r²SCAN run on Fe-Co compound Fe4Co5 (I4/mmm, tetragonal) finished: current spin polarisation (positive for majority spin) = 82 %, smallest principal plasma frequency = 6.68 eV, maximum plasma frequency over all directions = 6.85 eV, resistivity × mean free path (ρλ) = 10.1 10⁻¹⁶ Ω m², minimum ρλ over the transport axes = 9.2 10⁻¹⁶ Ω m², ρλ figure of merit along the least favorable axis = 12.6 10⁻¹⁶ Ω m²